DFT results

| Compound | Space group | Theory | Result |
|---|---|---|---|
| Nb3 V1 | Cmcm | r2SCAN | states at the Fermi level per eV per atom of its element (Nb 4d) 0.89; states at the Fermi level per eV per atom of its element (V 3d) 1.07 |
| KMgVF6 | Imma | r²SCAN+U | energy of formation -3.4 eV/atom |
| C6 Ta1 V5 | C2/m | r2SCAN | log moment slope with log volume 11.6; hydrostatic bulk modulus 303 GPa |
| La2 P1 Sb2 Sc2 | I4/mmm | r²SCAN+rVV10 | resistivity times mean free path along worst axis 29.6 ×10⁻¹⁶ Ω m² |
| Au4 Si3 Sr2 Zn1 | P-4m2 | r2SCAN | elastic constant (C11) 149 GPa; elastic constant (C12) 44.6 GPa; elastic constant (C13) 77.6 GPa; elastic constant (C33) 133 GPa; elastic constant (C44) 42.5 GPa; elastic constant (C66) 24.7 GPa |
| Cu1 O3 Y1 | Pnma | r2SCAN | bulk over shear modulus 2.11; longitudinal sound speed 6.22 km/s; transverse sound speed 3.35 km/s; mean sound speed 3.74 km/s; Debye temperature 497 K; minimum lattice thermal conductivity 1.4 W/(m K) |
| C10H10N2NaO4ReS2 | P-1 | r²SCAN+rVV10 | mean electron mass 9.50 m_e |
| Ag1 F6 Ge1 Rb1 | P312 | r2SCAN | field gradient Vzz (Rb) -1.00 ×10²¹ V/m²; field gradient's asymmetry (Rb) 0.00; quadrupole coupling size (Rb) 3.24 MHz; highest NQR line (Rb) 1.62 MHz; field gradient Vzz (Ag) 6.41 ×10²¹ V/m²; field gradient's asymmetry (Ag) 0.00 |
| Mg1 N1 Ni3 | Pm-3m | r2SCAN | permittivity at 633 nm (ε1) 1.4; permittivity at 633 nm (ε2) 11 |
| Sc2CuSb | Amm2 | r2SCAN | resistivity times mean free path along worst axis 26.6 ×10⁻¹⁶ Ω m²; spin polarisation of current 8 % |
| Au5 La6 Sn1 | Cmmm | r2SCAN | nearest neighbours (La–Au) 3.24 Å; nearest neighbours (La–Sn) 3.33 Å |
| Te1 Y7 | Cmcm | r2SCAN | net moment 0.1 μB/atom |